[HSE] carbon substituted for silicon near the interface of SiO2 with the (1-100) face of 4H-SiC, site coordinated to 4 C in the 4H-SiC layer, at a distance of 5.6 Å from interface 2 (remark: one site in one model; shallow levels aren't counted): energetically favored charge state across the whole 4H-SiC bandgap = 0.00 e
[r²SCAN+rVV10] α-quartz SiO2(0001) with 9.7 geminal silanols per nm², etch step (*O)SiF3 + CH2F2(g) → *OCH2F + SiF4(g) (CH2F2 breaking the last Si-O back bond; once the site has reacted with 1 HF), 1.44 nm² cell (remark: not checked against measurements): ΣE(isolated products) − ΣE(isolated reactants) = 0.13 eV
[binary-encounter-Bethe (BEB) theory on G0W0 levels//ωB97X-D3(BJ)] gaseous BH2(NMe2), name: (dimethylamino)borane (remark: not checked against measurements): total ionisation cross section σ_ion for 70 eV electrons = 10.8 Å², total ionisation cross section σ_ion for 100 eV electrons = 10.5 Å², total ionisation cross section σ_ion for 200 eV electrons = 8.31 Å², total ionisation cross section σ_ion for 500 eV electrons = 4.85 Å², total ionisation cross section σ_ion for 1000 eV electrons = 2.93 Å²
[r²SCAN+rVV10] Si30C10O55H30 model of organosilicate glass (SiCOH) with a methyl-to-silicon ratio of 1:3, reaction Si-CH3 + H2S → Si-SH + CH4 of one molecule with one Si-CH3 bond, single Si–C bond (1.84 Å) selected for a low-lying transition state, with the Si under attack coordinated by 3 O + 1 C and the leaving C coordinated by 3 H + 1 Si, angles to the bond 111°, 111° and 111°, bare site before the molecule approaches (remark: the glass is a bond-switching model): net Bader charge of the silicon atom under attack = 3.16 e, QTAIM charge of the leaving C atom = -0.71 e
[rev-vdW-DF2] AlH(dmap) adsorbed on Al-terminated NiAl(100), dmap: 1-dimethylamino-2-propoxide (remark: this method missed its lab check): ΔEf (vs. Al(s), CH4(g), H2O(g), NH3(g), H2(g)) = 1.14 eV
[collision-limit rate theory on PBE0-D3(BJ)//ωB97X-D3(BJ)] Nb(OH)3F2 + H2O → Nb(OH)4F + HF (gas-phase protonolysis) (remark: the same calculation in ωB97M-V missed its lab check on rates; no saddle was found, and the real rate may be far lower): log10 of an upper bound on the high-pressure-limit rate coefficient in cm³ molecule⁻¹ s⁻¹ at 100 °C = -15.2, log10 of an upper bound on the high-pressure-limit rate coefficient in cm³ molecule⁻¹ s⁻¹ at 200 °C = -14.0, log10 of an upper bound on the high-pressure-limit rate coefficient in cm³ molecule⁻¹ s⁻¹ at 300 °C = -13.3, log10 of an upper bound on the high-pressure-limit rate coefficient in cm³ molecule⁻¹ s⁻¹ at 400 °C = -12.7
[r²SCAN] O_i defect in amorphous In-Ga-Zn oxide, cation ratio In:Ga:Zn = 5:1:6, charge -2, as an oxide ion, with O bonded to Zn at 1.98 Å, Zn at 2.02 Å, In at 2.15 Å, In at 2.39 Å (remark: a learned potential made the glass): highest harmonic frequency from a partial Hessian of the defect atoms only = 491 cm⁻¹, AIM charge q(O) of that atom = -1.27 e
[r²SCAN] ditantalum nitride (Ta2N) in P-3m1, freestanding 2.94-nm-thick (0001)-oriented thin film, 18-atomic-layer slab, both surfaces Ta-terminated, unrelaxed spacing of 1.26 Å to the subsurface N layer, T = 300 K, transport along [1-100] (remark: not checked against measurements): width-normalised ballistic conductance for a chemical potential shift of -0.2 eV = 18.6 G₀/nm, width-normalised ballistic conductance for a chemical potential shift of -0.1 eV = 19.0 G₀/nm, width-normalised ballistic conductance for a chemical potential shift of +0.1 eV = 20.9 G₀/nm, width-normalised ballistic conductance for a chemical potential shift of +0.2 eV = 21.7 G₀/nm
[r²SCAN on HSE06 geometries] silicon (Si), substitutional Ga neighboring interstitial Cr, defect charge 0, electron spin 5/2, point symmetry close to C_3v: total spin population on the Cr atoms = 3.74 electrons, total spin population on the Ga atoms = 0.07 electrons, total spin population on the Si atoms = 1.19 electrons
[HSE] m-zirconia, Mo replacing Zr, charge +1, spin 1/2, about C1 symmetry, nucleus: O with 1 Mo at 1.93 Å and 2 Zr at 2.15 to 2.24 Å, 1.93 Å from the atom with the most spin: isotropic hyperfine parameter a for ¹⁷O = 0.35 MHz, A_dip(¹⁷O) (A∥ = A_iso + 2A_dip) = -6.60 MHz, ¹⁷O NQCC = -3.13 MHz, quadrupolar asymmetry parameter ηQ = 0.39, site spin magnetisation (Voronoi-cell integration) = 0.030 electrons, Np↑ − Np↓ in the atom's PAW sphere = 0.012 electrons
[optB86b-vdW] bilayer of GaSe-type Ga2SSe (Se-Ga-Ga-S from the bottom) on PtSe2 in AbC BccB stacking, sites labeled bottom to top, uppercase for anions and lowercase for cations, strained to the same lattice parameter (remark: not checked against measurements): potential step ΔV (upper minus lower vacuum) = -134.6 mV, wavenumber of the rigid-layer shear mode = 13.5 cm⁻¹, rigid-layer breathing mode frequency = 26.9 cm⁻¹
[ωB97M-V//r²SCAN+rVV10] F-terminated bixbyite In2O3(111) (3.4 F nm⁻²), ligand transfer F* + AlCl(CH3)2 → CH3* + AlFCl(CH3), which hands CH3 to a top In atom (originally bonded to 3 O and 3 F; already with 2 CH3 in place of as many F; already 2.7 Å from its original site), 1.78 nm² slab cell (remark: not checked against measurements; other bonds change too): energy change of reaction, separated reactants to products after desorption = -0.16 eV, reaction energy to the adsorbed products, referenced to the separated reactants, excluding desorption = -2.24 eV, desorption energy of the gaseous reaction product = 2.09 eV
[DD-PBE0 on HSE06 geometries] HfZrO4 in Pc, Al on Hf's site next to interstitial H, polar orthorhombic phase, Hf and Zr in alternate (001) planes, charge -1, spin 1/2, about C1 symmetry, nucleus: Zr with 7 O at 2.04 to 2.31 Å, 3.55 Å from the atom with the most spin (remark: hardly checked against measurements for such a metal; this charge is never the stable one; the orbital term is left out, and may be large; the isotropic part lacks core polarization): b(⁹¹Zr) (axial hf coupling, A∥ = a + 2b) = 0.54 MHz
[ωB97X-D3(BJ)] the transition state of the gas-phase ligand exchange SiHCl(CH3)2 + Al(CH3)3 → SiH(CH3)3 + Al(CH3)2Cl, singlet path: length of the forming Al–Cl bond = 2.28 angstrom, Mayer bond order of the forming Al-Cl bond = 0.60
[binary-encounter-Bethe (BEB) theory on G0W0 levels//ωB97X-D3(BJ)] gaseous benzotriazole (remark: not checked against measurements): total ionisation cross section σ_ion for 70 eV electrons = 18.5 Å², total ionisation cross section σ_ion for 100 eV electrons = 18.2 Å², total ionisation cross section σ_ion for 200 eV electrons = 14.6 Å², total ionisation cross section σ_ion for 500 eV electrons = 8.69 Å², total ionisation cross section σ_ion for 1000 eV electrons = 5.29 Å²
[GGA-PBEsol] polar orthorhombic (Pca21) HfO2 with Gd on 12.5% of the cation sites and compensating vacancies on 3.12% of the O sites, clamped to the polar phase's (001) plane at 0% biaxial strain, in its own lowest orientation, one quasi-random Hf28Gd4O62 cell (remark: not checked against measurements): energy difference from the polar Pca2_1 film, E − E_film(Pca2_1) = 0.0 meV per formula unit
[r²SCAN] indium phosphide (InP), P on the In site neighboring P on the In site, defect charge of 0: atoms-in-molecules (AIM) charge of one phosphorus atom 0.9 Å from the defect's center = -0.39 e, atoms-in-molecules (AIM) charge of one phosphorus atom 1.8 Å from the defect's center = -0.10 e, atoms-in-molecules (AIM) charge of one phosphorus atom 2.6 Å from the defect's center = -0.58 e, Bader charge of one P atom 3.0 Å from the defect center (lower value of the 2 types at that distance) = -0.72 e, net Bader charge of one phosphorus atom located 3.0 Å from the center of the defect, for the higher-valued of 2 kinds of site there = 0.09 e, atoms-in-molecules (AIM) charge of one indium atom 3.1 Å from the defect's center = 0.81 e
[r²SCAN on HSE06 geometries] m-hafnium oxide, F replacing O neighboring Nb replacing Hf, charge 0, spin 1, on the O site with 3 Hf at a mean 2.08 Å, about C1 symmetry, nucleus: Hf with 7 O at 2.04 to 2.26 Å, 3.33 Å from the atom with the most spin: site spin magnetisation (Voronoi-cell integration) = 0.013 electrons
[TASK on r²SCAN+rVV10 geometries] short-circuited Mo(110)/Pca2_1-Hf0.5Zr0.5O2(001)/Mo(110) heterostructure, 8 cation planes thick, ordered alloy, bcc Mo strained to fit the film, abrupt single-domain model, polarization counted from cubic fluorite, with 1/6 O removed for each outermost cation at its top interface, polarized toward the top interface (remark: not checked against measurements): top-interface CBO shift from the stoichiometric-interface value = 0.14 eV
[r²SCAN] amorphous Ga-Zn-O with Ga:Zn = 1:2, O atom (bonded to 2 Ga and 2 Zn; 3.65 Å from the defect) at interstitial H (charge -1; as a hydroxyl; nearest metals Zn at 2.4 Å, Zn at 2.4 Å, Zn at 2.4 Å, Zn at 2.7 Å and Ga at 2.9 Å) (remark: such values missed their lab check; a learned potential made the glass; it may ionize in a larger cell; metals trap two of the electrons, and in HSE06 such forms are almost never as stable as charge +1; includes a lasting rearrangement of the glass): C_Q(¹⁷O) = 2.74 MHz, ηQ = 0.15
[LAK on r²SCAN geometries] amorphous In-Ga-O with In:Ga = 3:1, O atom (bonded to 2 In and 1 Ga; 3.26 Å from the defect) at interstitial H (charge +1; as a hydroxyl; nearest metals In at 2.5 Å, In at 2.7 Å, In at 2.9 Å, In at 3.2 Å and In at 3.3 Å) (remark: such values missed their lab check; a learned potential made the glass): C_Q(¹⁷O) = 3.99 MHz
[optB86b-vdW on r²SCAN geometries] zirconium diboride (ZrB2) in P6/mmm, K diffusion by exchange with a vacancy, Zr sublattice, paired with V_Zr, rich limits at the elemental references or the onset of spontaneous vacancy formation, other compounds not considered (remark: the same calculation in r2SCAN missed its lab check; may not be converged with the cell's size; diffusion in real samples may be far faster): Zr-rich activation energy for diffusion via equilibrium vacancies = 10.66 eV, B-rich activation energy for diffusion via equilibrium vacancies = 7.50 eV
[GGA-PBEsol] pristine Ag(111), band of the antisymmetric Ag-N stretch of N bonded to two Ag and two C (mixed with the torsion of CH3 bonded to N; skeletal bend at N bonded to two Ag and two C; one mode per cell) at the reacting site after the step SiMe3(NMe2) → SiMe3* + NMe2*, 1.2 nm² per periodic cell (remark: not checked against measurements; the product may have lower forms): IR band intensity per simulation cell (electric field along the surface normal) = 0.0 km/mol
[HSE] magnesium oxide (MgO), Ga replacing Mg neighboring interstitial H, most favourable atomic arrangement for each defect charge (remark: not checked against measurements): (2−/0) charge transition level above the VBM = 6.24 eV, pressure coefficient of the (0/-2) transition level relative to the valence band maximum = 45 meV/GPa, pressure dependence of the (0/-2) level depth below EC, d(EC − ET)/dP = 19 meV/GPa